Calculated properties

We ran r2SCAN+rVV10 on a-SiO2-Al2O3-GeO2 (molar ratio 79.8:9.3:10.9) (remark: a learned potential made the glass; the cells have voids; this method failed its lab check; its conductivities tend to be low) and found that its Allen-Feldman thermal conductivity at 300 K is 0.862 W/(m K) and its thermal diffusivity at 300 K is 0.502 mm²/s.
We ran r2SCAN+rVV10 on a-Si0.55Y0.36Ca0.09O0.64N0.72 (remark: a learned potential made the glass; this method failed its lab check; its conductivities tend to be low) and found that its Allen-Feldman thermal conductivity at 300 K is 0.793 W/(m K) and its thermal diffusivity at 300 K is 0.378 mm²/s.
When a-La2O3-Al2O3-SrO (molar ratio 44.9:24.6:30.5) is calculated with r2SCAN+rVV10 (remark: a learned potential made the glass; this method failed its lab check; its conductivities tend to be low), the Allen-Feldman thermal conductivity at 300 K is 0.704 W/(m K) and the thermal diffusivity at 300 K is 0.338 mm²/s.
We ran r2SCAN+rVV10 on a-Si0.38B0.37H0.25 (2.259 g/cm3) (remark: a learned potential made the glass; this method failed its lab check; its conductivities tend to be low) and found that its Allen-Feldman thermal conductivity at 300 K is 0.597 W/(m K) and its thermal diffusivity at 300 K is 0.294 mm²/s.
When a-ZrO2-Ta2O5-SiO2-Nb2O5 (molar ratio 68.3:16.2:12:3.6) is calculated with r2SCAN+rVV10 (remark: a learned potential made the glass; this method failed its lab check; its conductivities tend to be low), the Allen-Feldman thermal conductivity at 300 K is 0.834 W/(m K) and the thermal diffusivity at 300 K is 0.358 mm²/s.
When amorphous Si80Al20 oxide is calculated with r2SCAN+rVV10 (remark: a learned potential made the glass; this method failed its lab check; its conductivities tend to be low), the Allen-Feldman thermal conductivity at 300 K is 0.950 W/(m K) and the thermal diffusivity at 300 K is 0.553 mm²/s.
When a-TiO2-ZrO2 (44 mol% ZrO2, balance TiO2) is calculated with r2SCAN+rVV10 (remark: a learned potential made the glass; this method failed its lab check; its conductivities tend to be low), the Allen-Feldman thermal conductivity at 300 K is 1.15 W/(m K) and the thermal diffusivity at 300 K is 0.433 mm²/s.
We ran r2SCAN+rVV10 on a-ZnO-Ga2O3-WO3 (molar ratio 76.8:8.1:15.1) (remark: a learned potential made the glass; this method failed its lab check; its conductivities tend to be low) and found that its Allen-Feldman thermal conductivity at 300 K is 0.681 W/(m K) and its thermal diffusivity at 300 K is 0.264 mm²/s.